At the DFT-r2SCAN level, Hf2As2TeS (Imm2, No. 44) shows a volume per atom of 20.8 Å³/atom. At the DFT-r2SCAN level, dicalcium cuprate (Immm, No. 71) shows an incompressibility of 125 GPa. At the DFT-r2SCAN level, Ta6MnAl6 (R-3m) shows an electronic density of states at the Fermi level N(EF) of 0.37 per eV per atom. At the DFT-r2SCAN level, BiSc2NbO8 (Cmmm, No. 65) shows a me* of 0.53 mₑ. At the r²SCAN+rVV10 level, Ag2TeSe3 (Cc, No. 9) shows a volume per atom of 22.8 Å³/atom. According to r²SCAN+rVV10, FeOTe (Pmma, No. 51) has an elastic modulus c44 of 37.2 GPa, an elastic modulus c55 of 116 GPa and an elastic modulus c66 of 29.6 GPa. At the r²SCAN+rVV10 level, KZr2Te6 (Amm2, No. 38) shows an EFG tensor eigenvalue Vzz for K of -0.80 ×10²¹ V/m², an asymmetry parameter of the electric field gradient at K of 0.31, a magnitude of CQ(K) of 1.16 MHz and a highest NQR transition frequency for K of 0.591 MHz. At the DFT-r2SCAN level, LiMoO2(AsO4) (Pna2_1, No. 33) shows an As–O nearest-neighbor distance of 1.68 Å, a Mo–O nearest-neighbor distance of 1.69 Å and a Li–O nearest-neighbor distance of 1.97 Å.